Calculated properties

Formula  Space group  System  Theory  Calculated band-gap energy [eV]
TiSSe  P3m1, No. 156  cell parameters taken from HfSSe  HSE06  0.87
VNbS4  P-6m2, No. 187  -1.2% equibiaxial strain in (0001)  LDA  0.00
Mg2SeSO2  R3m, No. 160  -  AM05  0.00
SiGe7  Amm2, No. 38  ε_[010] = -1%, uniaxial  HSE06  0.54